We ran r²SCAN ΔSCF on HSE06 geometries on a Si atom (bonded to 1 Cl at 2.07 Å and 3 Si at 2.30 to 2.37 Å; bonded to the added Cl; 0.9 Å into the Si from the interface) at a Si dangling bond (backed by three Si, a centre of the Pb family) with added Cl (charge 0; 0.2 Å into the Si from the interface) in a stack of (001)Si/SiO2 structure (model no. 3) (remark: atoms' shifts narrowly missed their lab check; one small model of the interface; the frozen core made Si's shifts 12% too large in test molecules) and found that its Si 2p CLS vs. the average BE inside defect-free Si is 0.72 eV. We ran r²SCAN ΔSCF on HSE06 geometries on a Si atom (bonded to 1 F at 1.59 Å and 3 C at 1.86 to 1.87 Å; bonded to the added F; 0.3 Å into the 4H-SiC from the interface) at a Si dangling bond (backed by three C) with added F (charge 0; 0.5 Å into the amorphous SiO2 from the interface) in a stack of SiO2 film on (1-100)-oriented 4H-SiC (remark: atoms' shifts narrowly missed their lab check; one small model of the interface; the frozen core made Si's shifts 12% too large in test molecules) and found that its Si 2p binding energy shift with respect to the average in the interior of defect-free 4H-SiC is 0.84 eV.